Calculated properties

Formula & Space group & System & Theory & Remark & Result & measured \\
\hline
Ag2Sc & I4/mmm, #139 & (100)-oriented surface, 5.4 Å film & DFT-PBE & - & surface energy per unit area 1.37 J/m² & - \\
W2NbZr3N6 & Cm, #8 & - & optB88-vdW & - & formation enthalpy -1.14 eV per atom & - \\
Ga2InSbAs2 & P3m1, #156 & (11-20)-oriented surface, 6.4 Å film & PBE+D3 & - & computed minimum vertical band gap 0.660 eV & - \\
cubic rubidium hexaiodoplatinate & - & (111)-oriented surface, 6.4 Å film & DFT-PBEsol & - & CBM depth below vacuum 4.59 eV & - \\
Rh5Ru & C2/m, #12 & - & DFT-PBE & doubtful: it includes the strain energy of another functional's geometry & formation enthalpy 0.02 eV per atom & - \\
NbTaCN & P3m1, #156 & neutral C self-interstitial, 36-atom cell & DFT-r2SCAN & - & N(E) within ~0.4 eV of E_F 0.363 states/eV per atom & - \\
hexagonal diamond (carbon) & - & - & PET-OMat-S (machine-learned potential) & - & Hill shear modulus 518.6 GPa; Young's modulus E in the Hill approximation 1107 GPa; c11 1162 GPa; c12 125.2 GPa; c13 -3.31 GPa; c33 1278 GPa & C (diamond, Fd-3m): shear modulus 535.7 GPa (298 K, isotropic average), Young's modulus 1000 GPa (298 K) \\
Fe2Li2CS & P4mm, #99 & - & LAK & doubtful & N(E) within ~0.4 eV of E_F 0.374 states/eV per atom & - \\